## MnNaRbF5 (Pmmm, no. 47)
r²SCAN results
E_form: -2.92 eV atom⁻¹

## Hf4S6SeTe (P3m1, no. 156)
HSE06 results
remark: doubtful: it includes the strain energy of another functional's geometry
E_form: -1.61 eV atom⁻¹

## MoW4TaP6 (P3m1, no. 156)
r²SCAN results
E_form: 0.11 eV atom⁻¹

## C7H5BrO2 (P21)
r2SCAN+rVV10 results
E_form: -0.25 eV atom⁻¹

## Cu4AuEr (F-43m, no. 216)
PBEsol results
E_form: -0.32 eV atom⁻¹

## Hf4Te3SeH4I4 (R3m, no. 160)
SCAN+rVV10 results
remark: doubtful: it includes the strain energy of another functional's geometry
E_form: -0.94 eV atom⁻¹

## W3MoN4 (Fmm2)
PET-OMAD-S (machine-learned potential) results
E_form: -0.36 eV atom⁻¹

## MoW4TaAs6 (P3m1, no. 156)
PET-MAD-S 1.6 (machine-learned potential) results
E_form: 0.39 eV atom⁻¹

## PdHf2Si2 (P4/mbm, no. 127)
BEEF-vdW results
E_form: -0.82 eV atom⁻¹

## Ga3Sc5N8 (Cmm2, no. 35)
PET-OMat-S (machine-learned potential) results
E_form: -1.21 eV atom⁻¹

## Pt3CuAl2 (P3m1)
mBEEF results
E_form: -0.59 eV atom⁻¹

## Nb3Ga4 (Immm)
HSE06 results
E_form: -0.27 eV atom⁻¹

## Al4Co4TaTi3 (Pmm2, no. 25)
MACE-MPA-0 (machine-learned potential) results
remark: doubtful: it relaxed to a cell whose proportions differ from the given one's by over 8%
E_form: -0.29 eV atom⁻¹

## C6H4FNO (P21)
LDA results
remark: doubtful: it includes the strain energy of another functional's geometry
E_form: -0.17 eV atom⁻¹

## Al2Cu2Se2TeS (P1, no. 1)
PET-OMAD-S (machine-learned potential) results
E_form: -0.55 eV atom⁻¹

## RhSc2Mg (P4/mmm, no. 123)
vdW-DF3-opt2 results
E_form: -0.53 eV atom⁻¹